Computed values

Si on O's site in wurtzite BeO [P63mc] was studied in DFT-r2SCAN (remark: this charge state isn't settled), where its distance from the Si atom to its nearest neighbour, Be (charge -1) equals 1.96 Å, its displacement of the Si atom from the lattice site (charge -1) equals 0.07 Å, its distance from the Si atom to its nearest neighbour, Be (charge -2) equals 1.93 Å and its displacement of the Si atom from the lattice site (charge -2) equals 0.08 Å.